- monoclinic Pd₇Ga₃ in C2/m, #12: r²SCAN net magnetic moment 0.00 μB per atom
- cubic CoIrBeSi in F4̄3m, #216: r²SCAN density 11.08 g/cm³, cohesive energy 5.68 eV/atom, states at Fermi level 0.203 per eV per atom